| Formula | Space group | Method | Theoretical band gap [eV] |
|---|---|---|---|
| Sr2Ca3Ni2 | C2/m | hybrid DFT (HSE06) | 0.0 |